PBEsol on HSE06 geometries run on α-quartz silica, arsenic incorporated on the silicon sublattice, charge 0, spin 1/2, about C2 symmetry, nucleus: Si with 4 O at 1.61 to 1.62 Å, 4.73 Å from the atom with the most spin, mean of 2 alike (remark: this charge is never the stable one) finished: net spin on the atom (in its Voronoi cell) = 0.000 electrons
PBEsol run on SrTiO3 (perovskite, 8 f.u.) with 1 Bi-for-Sr and 1 Li-for-Sr substitutions, lowest arrangement found, stress-free, space group P4mm, pseudocubic axes a ≤ b ≤ c, single domain at 0 K and fixed strain (remark: the same calculation in r2SCAN+rVV10 missed its lab check; the cell is polar, so this may be a frozen ferroelectric's response; omits the quantum motion that keeps real SrTiO3 non-polar) finished: permittivity between fields of ±1 MV/cm (along b) = 97.9, polarization induced by 1 MV/cm (along b) = 8.58 μC/cm², energy density stored at 1 MV/cm (along b) = 4.16 J/cm³
ωB97X-D3(BJ) run on gaseous SnBr2, name: tin dibromide finished: zero-point energy = 0.038 eV
r²SCAN+rVV10 run on freestanding Hf0.5Zr0.5O2 membrane with (-111) faces and 5 cation layers, derived from the monoclinic P21/c polymorph, Hf and Zr ordered on alternate planes, bare slab with its in-plane cell relaxed, areas taken before relaxation (remark: not checked against measurements) finished: lower principal in-plane strain from the bulk's lattice (positive if tensile) = -1.44 %, higher principal in-plane strain from the bulk's lattice (positive if tensile) = -0.35 %, energy gained by relaxing the in-plane lattice = 8.3 meV per cation
LDA run on polar Pca2₁ phase of Hf0.5Zr0.5O2 with 6.25 cat.% Ce, εxx = εyy = -3% referred to the polar phase's (111) plane, this phase's own lowest-energy orientation, one SQS realization, Hf15Zr15Ce2O64 (remark: not checked against measurements) finished: energy relative to the polar Pca21 film = -0.5 meV per formula unit
PBE0-D3(BJ)//ωB97X-D3(BJ) run on I⁻ production by DEA to gas-phase SbCl2I with SbCl2 as the neutral fragment (remark: not checked against measurements) finished: thermochemical threshold energy at 0 K = -0.77 eV
HSE06 run on monoclinic HfO2 (P21/c), Ta on Hf's site, in its lowest form at each charge (remark: the supercell may bias an open shell's anisotropy; not checked against measurements) finished: transition level above the valence band top at a hydrostatic volume change of -1.5% (+1/0) = 4.616 eV, transition level above the valence band top at a hydrostatic volume change of +1.5% (+1/0) = 4.532 eV, transition level above the valence band top at -2% biaxial strain in the (001) plane (+1/0) = 4.702 eV, transition level above the valence band top at +2% biaxial strain in the (001) plane (+1/0) = 4.474 eV, transition level above the valence band top at -1% strain under uniaxial stress along [100] (+1/0) = 4.613 eV, transition level above the valence band top at +1% strain under uniaxial stress along [100] (+1/0) = 4.512 eV
optB88-vdW//rev-vdW-DF2 run on SiHF3 adsorbed at the Ni-terminated (100) face of δ-Ni2Si, with axes b < a < c (remark: the same calculation in rev-vdW-DF2 missed its lab check; some starts fell apart, so it may be short-lived) finished: adsorption energy (negative if bound) = -0.99 eV, formation energy (against HF(g), SiH4(g) and H2(g)) = -5.06 eV
r²SCAN+rVV10//rev-vdW-DF2 run on reaction MoO(acac)2(OH)* + H* → MoO(acac)2* + H2O* on Mo(110), acac: acetylacetonate (remark: the same calculation in rev-vdW-DF2 missed its lab check; only an estimate, as no saddle converged) finished: activation barrier from the separately adsorbed reactants = 1.52 eV
r²SCAN ΔSCF on HSE06 geometries run on pseudomorphic Al0.25Ga0.75N on GaN(0001), Al atom (bonded to 3 N at 1.88 to 1.89 Å; 1.9 Å from the defect's centre; 1.0 Å into the Al0.25Ga0.75N from the interface at the N face (000-1) of GaN) at an N vacancy (charge 0; spin moment 1 μB; 0.9 Å into the GaN from the interface at the N face (000-1) of GaN) in a stack (remark: atoms' shifts narrowly missed their lab check; one small model of the interface; the alloy is an ordered stand-in; the mean of any spin-split line; includes a move of the unpaired electrons, which photoemission may not show; the frozen core made Al's shifts 12% off in test molecules) finished: core-level Al 2p binding-energy shift (relative to the mean line inside the Al0.25Ga0.75N without the defect) = -0.01 eV
r²SCAN+rVV10 run on amorphous Al2O3 with 7.2 OH per nm², MoCl5 adsorbed on a full inhibitor layer of hexafluoroacetylacetone (enol) (bound by Hhfac + OH* → C5HO2F6* + H2O; 2.7 per nm²), less one molecule per cell,, 1.11 nm² cell (remark: one patch of a glass that a learned potential made; the slab has a lower form) finished: shortest distance from the molecule's Cl to the surface's H = 2.30 Å, shortest distance from the molecule's Mo to the surface's O = 2.17 Å, height of the precursor's Mo above the undisturbed layer's top heavy atom = -2.1 Å, net Bader charge of the adsorbed molecule = -0.10 e
HSE06 on r²SCAN+rVV10 geometries run on Mg-doped monoclinic Hf0.5Zr0.5O2 (P21/c) with Mg on 3.12% of cation sites and charge-compensating vacancies on 1.56% of O sites, εxx = εyy = +3% referred to the polar phase's (111) plane, this phase's own lowest-energy orientation, one SQS realization, Zr16Hf15MgO63 (remark: not checked against measurements) finished: energy relative to the polar Pca21 film = -46.2 meV per formula unit
RPBE//rev-vdW-DF2 run on the reaction MoO2Cl* → MoOCl* + O* on Si-terminated tetragonal MoSi2(112) (remark: the surface itself rearranges; the saddle has no imaginary mode on a rigid slab) finished: activation barrier from the adsorbed reactant = 0.99 eV
DD-PBE0 on r²SCAN+rVV10 geometries run on RP-type layered perovskite Sr2TiO4, (001) film, +1% epitaxial strain, I4/mmm structure (remark: not checked against measurements) finished: calculated band gap = 3.76 eV
PBEsol (partly with r²SCAN force constants) + T-matrix and Boltzmann transport run on zincblende silicon carbide, titanium incorporated on the silicon sublattice, with 1 × 10²⁰ cm⁻³ of charge-neutral defects (remark: the same calculation in r2SCAN missed its lab check; from a small supercell, whose images affect the defect strongly) finished: mean phonon-defect scattering rate (2 THz) = 0.21 ns⁻¹, mean phonon-defect scattering rate (3 THz) = 1.2 ns⁻¹, mean phonon-defect scattering rate (4 THz) = 5.3 ns⁻¹, mean phonon-defect scattering rate (6 THz) = 120 ns⁻¹, mean phonon-defect scattering rate (8 THz) = 120 ns⁻¹, mean phonon-defect scattering rate (12 THz) = 51 ns⁻¹
DD-RSH-CAM run on 2H-tungsten diselenide, strontium incorporated on the tungsten sublattice (remark: not converged with the cell's size) finished: transition level above valence band (0/-1) = 0.26 eV, transition level below conduction band (0/-1) = 1.25 eV, transition level above valence band (-1/-2) = 1.06 eV, transition level below conduction band (-1/-2) = 0.45 eV